DFT results

According to HSE06@PBE, PbZnSSe in P3m1 (on the lattice of CdZnSSe) has a calculated smallest direct gap of 1.708 eV. According to r2SCAN, CsBaI3 in Pnma has a calculated smallest direct gap of 4.183 eV. According to PBEsol, Sc2TaVO8 in I-4 (+3% biaxial strain in the (001) plane) has a calculated smallest direct gap of 2.433 eV. According to PBE0, InGa3As4 in P-43m has a calculated smallest direct gap of 1.210 eV. In experiments on In0.25Ga0.75As (alloy, F-43m), the band gap is 1.18 eV (film, strained on GaAs, optical measurement). According to PBEsol, HfWO₅ in Pmn2₁ has a calculated smallest direct gap of 0.880 eV. At the PBEsol level, CaMgAsI in Pmm2 shows a calculated smallest direct gap of 1.269 eV. At the HSE06 level, SrCeO₃ in P3m1 (-1.5% biaxial strain in the (0001) plane) shows a calculated smallest direct gap of 3.638 eV. According to WC, TiSiO₄ in F4̄3m (at 2 GPa) has a calculated smallest direct gap of 4.476 eV. According to HSE06@PBE, BiSbSTe2 in R3m has a calculated smallest direct gap of 0.186 eV. According to rev-vdW-DF2, Sn₂MgS₃ in P4/nmm has a calculated smallest direct gap of 0.742 eV. At the HSE06 level, NaCuS in P4/nmm shows a calculated smallest direct gap of 1.663 eV. At the HSEsol level, Ge₃Si₅ in Pm (-2.4% uniaxial strain along [100], other dimensions held) shows a calculated smallest direct gap of 0.516 eV.